First-principles data

[SG4] RbLiWO₄ (1 0 0) surface (#82), 5.8 Å film: ionization potential = 6.03 eV
[PET-OMAD-S (machine-learned potential)] A15 Mo₃Al, substitutional Si on the Al site, 1 in 8: substitution energy = -0.58 eV
[HSE06] TlCrOsO₆ (112̄0) surface (#149), 5.1 Å film: magnetic moment = 0.11 μB/atom
[HSE06] BaSrCuGe (112̄0) surface (#160), 10.8 Å film (remark: doubtful: it includes the strain energy of another functional's geometry): surface energy = 0.55 J/m2